Within r²SCAN, ordered Sc<sub>0.75</sub>Ga<sub>0.25</sub>N (space group Pmn2<sub>1</sub>) is found to have a formation energy of -1.8 eV per atom.